- MoTi7 (space group P4/mmm): HSE06 DOS near E_F (about ±0.2 eV) 1.323 states/eV per atom
- Mg6TeS5 (space group Cm): HSE06+D3(BJ) computed lowest direct band-gap energy E_dir 3.389 eV
- Sn2ZnMgSe3Te (space group Cm): LDA ΔH_f -0.53 eV per atom
- SnPtTe3S (space group P3m1): rVV10 DOS near E_F (about ±0.2 eV) 0.518 states/eV per atom, Hill shear modulus 12.11 GPa, aggregate Young's modulus Y (VRH) 33.58 GPa, elastic modulus C11 98.12 GPa, elastic modulus C12 47.59 GPa, elastic modulus C13 34.99 GPa
- LiAgTeBr6 (space group R3): rVV10 (remark: doubtful) reciprocal of the direction-averaged inverse hole effective mass 2.144 m0
- beta-aluminium titanate, +0.75% biaxial strain in the (100) plane: r2SCAN lowest zone-centre optic mode frequency (negative when imaginary) 151.0 cm^-1, mean electronic dielectric constant ε_∞ 3.854, mean long-wavelength refractive index 1.963; vs measured: unstrained Al2TiO5 (Cmcm): refractive index = 2.025 (at 589 nm, least principal value)
- ordered Sn0.5Ge0.1Si0.4 (space group Imm2): LDA computed bandgap energy 0.46 eV
- Ni3Mo4 (space group P6/mmm): EAM (force field) Hill shear modulus 81.12 GPa, aggregate Young's modulus Y (VRH) 209.7 GPa, elastic modulus C11 321.9 GPa, elastic modulus C12 128.2 GPa, elastic modulus C13 85.21 GPa, elastic modulus C33 284.1 GPa